First-principles data

| compound | symmetry | case | theory | surface energy [J/m2] |
|---|---|---|---|---|
| Rh₂FeIn | Fm3̄m, No. 225 | (110) surface | r2SCAN | 1.61 |